DFT results

- Ge2PBr, ultrathin sheet, +1.2% uniaxial strain along the shortest lattice vector: HSE06@PBE ionization potential 5.78 eV